Computed values

| Formula | Space group | Case | Functional | Remark | Result |
|---|---|---|---|---|---|
| NaO6SbSc2 | No. 146 | - | SevenNet-0 (machine-learned potential) | - | minimum optical phonon frequency ω<sub>min</sub> at the Γ point (imaginary modes negative) 137.6 cm^-1 |
| MnPb<sub>4</sub> | Fmmm | - | WC | not the ground state | density of states within about 0.4 eV of the Fermi energy 0.628 states/eV per atom; largest single-site spin moment (m<sub>max</sub>) 3.390 μB |
| Ti<sub>3</sub>Cr<sub>2</sub>C<sub>2</sub>N<sub>3</sub> | R3m | - | MACE-MPA-0 (machine-learned potential) | without LO-TO splitting | ω<sub>max</sub>(Γ) 647 cm^-1 |
| Rb<sub>4</sub>ZrTiSb<sub>4</sub> | I222 | - | HSE | - | θ<sub>D</sub>^el 126.6 K |
| LiSbO2 | P21/m | - | rev-vdW-DF2 | doubtful | electron effective mass m* 0.90 mₑ |
| Ca<sub>3</sub>Cr<sub>2</sub>O<sub>7</sub> | I4/mmm | - | GGA-PBEsol | not the ground state | isotropic aggregate V<sub>S</sub> 4.442 km/s; θ<sub>D</sub>^el 663.7 K |
| Cs<sub>2</sub>CdSnTeSe<sub>3</sub> | Cmc2<sub>1</sub> | - | r²SCAN+D3(BJ)-ATM | - | electron effective mass m* 0.61 mₑ |
| Na<sub>2</sub>BrI | R-3m | P2/m atomic arrangement with 50% mixed pairs | HSE | - | configurational energy (R-3m ordering taken as zero) -0.003 meV/atom |